rev-vdW-DF2 predicts that CCHCHC(C)CHC adsorbed on Ir(111) has a shortest bond from adsorbate C to surface Ir of 2.00 Å and a longest C-C bond length within the adsorbate of 1.49 Å.